Sr6N3Cl2F [P-3m1] / G0W0 from r2SCAN (with r2SCAN's spin-orbit coupling added) / computed smallest direct gap from G0W0 with spin-orbit coupling: 3.28 eV / computed ΔEg (direct minus fundamental, SOC-corrected G0W0): 0.12 eV